optPBE-vdW predicts that a neutral C interstitial in Ni7B3 [P63mc] (40-atom cell) has an average DOS within approximately ±0.4 eV of the Fermi level of 0.525 states/eV per atom.
DFT-PBEsol gives CaAuBiSe₃ [P2₁/m] an a of 7.703 Å, a lattice parameter b of 4.030 Å, a c-axis lattice parameter of 9.721 Å, a crystal density of 7.690 g/cc, a mean nearest-neighbour (NN) spacing of 2.786 Å and a lattice angle β of the conventional cell of 102.2 degrees.
r²SCAN+SOC predicts that the (100) surface of Ca2Pd3Sb2 [C2/m] (5.0 Å film) (remark: doubtful: it includes the strain energy of another functional's geometry) has a surface energy of 0.78 J/m².
DFT-HSE06 predicts that K₃Na₃As₂PH₃ [R3] has a calculated bandgap energy of 1.54 eV.
sX-LDA gives MgPb₂SSe₂(112̄0) surface [P3m1] (8.2 Å film) an EA of 3.47 eV.
DFT-r2SCAN gives Cr_Fe in FeCo₂S₄ [I4₁/amd] (1 in 4) an average DOS within approximately ±0.4 eV of the Fermi level of 0.747 states/eV per atom.
BEEF-vdW gives NbV₃Te₈ [R3̄m] an average DOS within approximately ±0.4 eV of the Fermi level of 0.735 states/eV per atom, a near-EF spin polarization of 35.46 % and a maximum local spin moment of 1.239 μ_B.
MS-B86bl predicts that the (100) surface of Pt3In [I4/mmm] (4.1 Å film) (remark: doubtful: it includes the strain energy of another functional's geometry) has a surface energy of 1.55 J/m².
DFT-r2SCAN predicts that hafnia(100) surface [Pbcn] (9.8 Å film) has a surface energy of 2.05 J/m².
DFT-PBEsol gives Fe9Al2In10 [C2] a crystal density of 8.247 g/cc, a mean nearest-neighbour (NN) spacing of 2.567 Å, an a of 10.39 Å, a lattice parameter b of 8.176 Å, a c-axis lattice parameter of 8.304 Å and a lattice angle β of the conventional cell of 103.4 degrees.
HSE06+D3(BJ) predicts that Ga_Be in Be₂Cl₃I [Cm] (1 in 12) (remark: doubtful: it includes the strain energy of another functional's geometry) has a ΔE_sub of 2.27 eV.
DFT-PBEsol predicts that the (111) surface of Hf6Al2N [Fm-3m] (15.0 Å film) has an average DOS within approximately ±0.2 eV of the Fermi level of 0.937 states/eV per atom.
DFT-r2SCAN gives Ag₄InSnSb₂ [Pmm2] an average DOS within approximately ±0.4 eV of the Fermi level of 0.358 states/eV per atom.
DFT-HSE06 gives CaAuAl(100) surface [P4/nmm] (6.4 Å film) (remark: doubtful) an E_vac − EF of 3.30 eV.
DFT-PBEsol predicts that ZnCdSe2 [Pmn21] has a strong-absorption onset (α = 10 μm⁻¹) of 2.469 eV, a real part of the complex refractive index at 193 nm of 2.075 and an optical constant k at λ = 193 nm of 2.086.
r²SCAN+SOC gives Hf₄BiAsP₂ [P6̄m2] an average DOS within approximately ±0.4 eV of the Fermi level of 0.248 states/eV per atom.
DFT-HSE06 predicts that RbKSe₅ [Cm] has a calculated bandgap energy of 1.66 eV.
BEEF-vdW predicts that Lu₂Cu₂In(100) surface [P4/mbm] (3.6 Å film) (remark: doubtful: it includes the strain energy of another functional's geometry) has a surface energy of 1.24 J/m².
DFT-HSE06 gives neutral Va_Sb (site 1 of 4) in In₅Al₂Sb₇ [Imm2] (28-atom cell, from the pure elements) (remark: doubtful: it includes the strain energy of another functional's geometry) an energy of formation of 3.06 eV.
DFT-PBEsol predicts that neutral Srᵢ in SrMnTeO₆ [P312] (27-atom cell, from the pure elements) has an energy of formation of -1.51 eV.
r²SCAN+D3(BJ) predicts that Y₄SeS₂(101̄1) surface [R3̄m] (16.6 Å film) has a surface energy of 1.31 J/m².
BLYP gives Zn_Fe in iron dinitride [Pnnm] (1 in 8) (remark: doubtful: it includes the strain energy of another functional's geometry) a ΔE_sub of 0.90 eV.
MACE-MPA-0 (machine-learned potential) gives Li₁₇CoO₁₈ [R3m] (far pair) (remark: doubtful: the cells may differ in a second way, such as a distortion that only some of them made, so their differences needn't come from the stated change) a pair interaction energy E_int (negative values indicate attraction) of -2.681 eV.
PET-OMat-S (machine-learned potential) predicts that Cu9Al2In [Immm] has a volume per atom of 13.0 A^3/atom.